[GGA-PBE] trigonal GeSi2C2Sn [P3m1, #156], point defect C_Ge (q = 0), simulation box of 24 atoms: average DOS within approximately ±0.4 eV of the Fermi level = 0.124 states/eV per atom
[GGA-PBEsol] tetragonal Fe4Pt5Ni7 [P-4m2, #115], point defect Ag_Pt (next to 4 Fe and 8 Ni), 10% Ag doping: average DOS within approximately ±0.4 eV of the Fermi level = 0.909 states/eV per atom, spin polarisation near the Fermi level = -53.06 %, cell spin magnetic moment = 37.47 μ_B, largest local magnetic moment (spin contribution) = 3.072 μ_B
[GGA-PBE] cubic Sr4Bi3 [I-43d, #220], point defect V_Bi (q = 0), simulation box of 28 atoms (remark: doubtful: the average over energy may be far from the value at the Fermi level itself, and can even change the other way): average DOS within approximately ±0.4 eV of the Fermi level = 0.239 states/eV per atom
[LDA] SnSiGe2 [R3m], B substituting for Si (site 2 of 2), 1 in 8: average DOS within approximately ±0.4 eV of the Fermi level = 0.097 states/eV per atom
[GGA-PBE] monoclinic HfTiN2 [C2/m, #12]: average DOS within approximately ±0.4 eV of the Fermi level = 0.384 states/eV per atom
[GGA-PBEsol] cubic Co3NiSi8 [Pm-3m, #221], point defect As_Si, 6.25% As doping: average DOS within approximately ±0.4 eV of the Fermi level = 0.248 states/eV per atom
[r²SCAN] hexagonal BaFe2Al9 [P6/mmm, #191], point defect Co_Fe, 1 of 4 replaced (remark: doubtful): average DOS within approximately ±0.4 eV of the Fermi level = 0.429 states/eV per atom
[GGA-PBEsol] RhIrO4 [Pmn21], N substituting for O (next to 3 Rh), 6.25% N: average DOS within approximately ±0.4 eV of the Fermi level = 0.473 states/eV per atom